Formula & Symmetry & Case & Method & Remark & Result \\
\hline
MoC & P-6m2 & dissolved Bi, rich limits set by the pure elements or spontaneous vacancies, ignoring other compounds & r2SCAN meta-GGA & this method missed its lab check; this route is in doubt & Mo-rich equilibrium activation enthalpy of diffusion via V_Mo, with its most stable site as the zero of energy 8.23 eV; C-rich equilibrium activation enthalpy of diffusion via V_Mo, with its most stable site as the zero of energy 7.80 eV \\
amorphous-phase V₃Si & - & melt-quenched, parallel starting moments, static atoms, Mott two-current combination & r2SCAN + Kubo-Greenwood on PBEsol geometries & the same calculation in PBEsol missed its lab check on glasses; spin mixing could raise it; this functional tends to overestimate metals' moments; a learned potential made the glass & zero-temperature resistivity 167 micro-ohm cm \\
(101) surface of α-cristobalite SiO₂ with 4.9 Q³ silanols/nm² & - & band of the Si-O stretch of OH bonded to Si (mixed with the bend of OH bonded to Si; motion of the slab's own bonds; 5 modes per cell) at the reacting site before the step O-H* + InMe3 → O-InMe2* + CH4, 1.6 nm² per periodic cell & rev-vdW-DF2 & - & ⟨d⟩ of the stretching bonds 1.644 Å \\
H2C2O4-mediated scission of the Mo–O bond of the MoO₃ cluster model MoO₂(OH)-OMoO₂OH in water & - & 3 additional explicit water molecules, 1 M etchant, pathway in which the metal first binds the incoming group & ωB97M-V/SMD//B3LYP-D4 & this method missed its lab check; includes the metal's uptake of water; the metal may hold too few waters; forms with a further bridge, which can be much lower, were left out & G(reactant complex) − G(separated reactants) at 25 °C 11.5 kJ/mol; ΔG of TS1 for Mo-O bond formation at 25 °C with respect to the separate reactants 25.9 kJ/mol; Gibbs free energy of the first intermediate (bond intact, new non-water ligand on the metal) relative to the separated reactants at 25 °C -14.0 kJ/mol; Gibbs free energy of the second intermediate (bond intact, new non-water ligand on the metal) relative to the separated reactants at 25 °C -29.0 kJ/mol; ΔG‡ for Mo-O bond cleavage via TS3 measured from the separated reactants at 25 °C 2.9 kJ/mol; relative Gibbs energy of the post-reaction complex (25 °C, separated reactants as zero) -9.0 kJ/mol \\
Si on C's site near the interface of SiO2 on 4H-SiC(1-100) & - & 0.7 Å into the 4H-SiC from interface 1, at a site bonded to 4 Si & HSE06 hybrid DFT & one site in one model; a charge may be bound only by the small cell & M_tot (spin) for charge state 0 0.00 μ_B; nearest-neighbor distance of the Si atom, to O, charge state 0 1.672 Å; IAO partial charge on Si (charge state 0) 0.42 e \\
Cu diffusion along the coincidence interface of Ru(0001) with N-terminated wurtzite AlN(000-1) & - & surface cell ratio 4:3, misorientation 30°, ε1 = 0.5% and ε2 = 0.5% in AlN & r2SCAN meta-GGA & this method missed its lab check; an idealized interface & energy of Cu in the substitutional position above its ground-state configuration there 0.00 eV; energy of the Cu–vacancy complex on Ru sites above the most stable Cu configuration there 0.74 eV \\
beta-Si₃N₄ & - & magnesium incorporated on the silicon sublattice complexed with phosphorus incorporated on the silicon sublattice, charge 0, spin 1/2, about C1 symmetry, nucleus: P with 4 N at 1.57 to 1.69 Å, part of the defect, 3.56 Å from the atom with the most spin & HSE06 hybrid DFT & the isotropic part lacks core polarization & isotropic ³¹P hyperfine coupling constant -4.84 MHz; dipolar ³¹P hyperfine coupling T (A∥ = A_iso + 2T) 0.85 MHz \\
6-layer WSe₂ with stacking order AbA-CaC-AbA-BcB-AbA-BcB & - & stacking order: bottom → top, anions: uppercase & HSE06 on r2SCAN+rVV10 geometries & not checked against measurements & CBM weight on layer 5 from the bottom 11 %; CBM weight on layer 6 from the bottom 3 % \\
layer of atomic fluorine on the (10-10) surface of ruthenium & - & 10.1 × 10¹⁴ F atoms/cm² & RPBE on rescaled rev-vdW-DF2 geometries & the same calculation in rev-vdW-DF2 missed its lab check on pure metals & integral adsorption energy per F atom relative to gaseous HF − ½ H₂, negative if exothermic -0.09 eV \\
a-InGaZnO (In:Ga:Zn = 4:2:3) & - & O atom (bonded to 3 In and 1 Zn; 3.66 Å from the defect) at an O vacancy holding one H (charge -1; as H on metal; the missing O was bonded to 2 In and 1 Ga; nearest metals In at 1.8 Å, In at 1.8 Å, Ga at 2.1 Å, In at 3.1 Å and Ga at 3.2 Å) & LAK on r2SCAN geometries & such values missed their lab check; a learned potential made the glass; it may ionize in a larger cell; metals trap two of the electrons, and in HSE06 such forms are almost never as stable as charge +1; the sign means little, as η is near 1 & C_Q (e²qQ/h) of ¹⁷O -2.90 MHz \\
rutile-phase TiO₂ in which, per 12 formula units, V occupies 4 of the Ti sites and 1 Ti site is left empty & - & most stable configuration found, cell and ions fully relaxed, P1 symmetry, ideal rutile axes (a ≤ b) & DFT-LDA & the same calculation in r2SCAN+rVV10 missed its lab check; the cell is polar, so this may be a frozen ferroelectric's response; undoped rutile TiO2 comes out much too soft & polar soft-mode frequency ωSM along a 54 cm⁻¹; b-axis soft-mode frequency 54 cm⁻¹; polar soft-mode frequency ωSM along c 116 cm⁻¹; fraction of the a-axis ionic permittivity due to the soft mode 0.17; fractional soft-mode contribution to ε_ion along b 0.27; soft-mode dielectric strength normalised to the sum over all polar phonons (E ∥ c) 0.16 \\
rutile SnO2 & P42/mnm & Ga on Sn's site next to a vacancy of O, charge +2, spin 1/2, about Cs symmetry, nucleus: Sn with 6 O at 2.02 to 2.20 Å, 2.2 Å from the atom with the most spin & r2SCAN on HSE06 geometries & - & integrated spin magnetization in the atom's Voronoi volume -0.007 electrons \\
the reaction IrCl3* + Si* → IrCl2* + SiCl* on Ir(111) precovered with 7.8 Si per nm² & - & 1.03 nm² cell & optB88-vdW//rev-vdW-DF2 & the same calculation in rev-vdW-DF2 missed its lab check on clean surfaces' barriers; only an estimate, as no saddle converged; the clean surface's value is doubtful; the top lies below the separated reactants or products & difference in gas-referenced transition-state energy between the covered and clean surfaces (covered − clean) 0.26 eV \\
Co(CO)₃(NO)* → Co(CO)₂(NO)* + CO* on CH₃-precovered (5.1 nm⁻²) Co/Si-terminated CoSi(100) & - & slab cell with a surface area of 1.17 nm² & harmonic transition-state theory on RPBE//rev-vdW-DF2 & the barrier may be too high, as the path starts above the reactants' lowest state; the layer rearranges into a higher form than its reference, and a lower one may exist; any barrier to entering the layer is left out; may be too fast, as any rise to the separated fragments isn't counted & log₁₀ of the reaction probability per gas-surface collision at 300 °C, without blocking by the layer -17.3 \\
Cr at the coincidence interface of Cu(111) with Ru(0001) & - & one solute atom per 0.72 nm², matched at 13:12 surface cells, rotated by 16.1°, Ru strained by -2.7% and -2.7% & r2SCAN meta-GGA & not checked against measurements; an idealized interface, with no sites tried inside the Ru; the conductor would break within itself first & ΔE_seg (free surface) for a solute moving from a bulk Cu substitutional site onto the Cu fracture surface, negative if bound -0.10 eV \\
tetragonal PbTiO₃ & P4mm, No. 99 & palladium in an interstitial position & HSE06 hybrid DFT & this charge state isn't settled & nearest-neighbor Pd-O distance (charge state +3) 1.97 Å \\
Ru_3 cluster on the clean GaN(10-10) surface & - & lowest-energy geometry found, no chemical reaction with the support & rev-vdW-DF2 & the same calculation in r2SCAN+rVV10 missed its lab check; the intact adatom is only metastable; the flat form isn't level & −E_form per atom of the adsorbed cluster, relative to isolated adatoms (positive = stable) 1.15 eV; energy required to detach a single atom from the cluster onto the bare surface as an isolated adatom 0.97 eV \\
AlAs (F-43m) with Ge on 3.12% of the As sites (6.8×10²⁰ cm⁻³) & - & periodic array of neutral dopants, at the undoped r2SCAN lattice, no spin-orbit coupling & HSE06 on r2SCAN geometries & not checked against measurements; unreliable, as the coarse k-mesh may polarize the carriers falsely & M_tot per dopant 1 μ_B; local magnetization on Ge 0.14 μ_B; spin magnetic moment on the atoms coordinating Ge 0.05 μ_B \\
ferroelectric SrBi₂Ta₂O₉ & - & indium incorporated on the bismuth sublattice, each chemical potential set to the energy per atom of the pure element & HSE06 hybrid DFT & a lower state may be missing; not checked against measurements & formation energy at the VBM for charge state -2 6.55 eV \\
subsurface interstitial N under the stepped Mo(321) surface & - & the most weakly bound atom of an adsorbed layer of 10.8 N atoms/nm² (6 per cell), with the others left on the surface, most stable site 2.15 to 4.3 Å deep & rev-vdW-DF2 & a whole plane shifted sideways, so it may depend on the slab's size & largest atomic displacement in the host lattice caused by all the cell's nitrogen atoms together 0.94 Å; host-lattice strain energy per cell due to all N atoms 4.72 eV \\
solid Ru(C17H29)(CO)2H (C17H29 has SMILES CC(C)c1c[c-](C(C)C)c(C(C)C)c1C(C)C) & - & molecular solid, space group C2/c, 4 f.u. per primitive cell, ordered approximation to the disordered crystal & PBE0-D4//rev-vdW-DF2 & the same calculation in rev-vdW-DF2 missed its lab check on differences between like compounds & electronic sublimation energy (no vibrational corrections) 98.1 kJ/mol; solid-to-gas enthalpy change at 298 K 93.6 kJ/mol; van der Waals (D4) contribution to the static-lattice sublimation energy 112.3 kJ/mol \\
a-InGaZnO (In:Ga:Zn = 5:1:3) & - & Zn atom (bonded to 4 O; 3.97 Å from the defect) at interstitial H (charge -1; as H on metal; nearest metals Zn at 1.7 Å, Zn at 1.9 Å, In at 2.3 Å, Ga at 2.4 Å and Zn at 3.1 Å) & r2SCAN meta-GGA & not checked against measurements; a learned potential made the glass; usually not the lowest form at this charge; without the cell's charged background, about 0.2 eV higher per unit of positive charge; with the core hole its sign may differ & initial-state Zn 1s core-level binding energy shift relative to the Zn average in the defect-free film -0.41 eV; Zn 1s binding energy shift without final-state effects, relative to the same atom in the absence of the defect -0.16 eV \\
diamond-cubic Ge & - & substitutional boron atom complexed with lithium in an interstitial position, at the measured lattice, charge 0, C3v symmetry, local vibrational mode: the 3rd highest of 4, 2-fold degenerate & r2SCAN meta-GGA & may depend on the cell's size and k-points & harmonic frequency 388 cm⁻¹; harmonic frequency with ⁶Li replacing ⁷Li at the defect's Li site 415 cm⁻¹ \\
aqueous-solution reaction H₃PO₄ + Sn(OH)₃(OSnF₂(OH)) ⇌ SnF₂(OH)(OP(O)(OH)₂) + Sn(OH)₄, read left to right & - & solutes in molecular (undissociated) form, 1 M in pure water, implicit solvation only & DLPNO-CCSD(T)/CBS//B3LYP-D4 plus ωB97M-V/SMD solvation & checked against only a few measurements & free-energy change ΔG from reactants to products at 25 °C -4.3 kJ/mol \\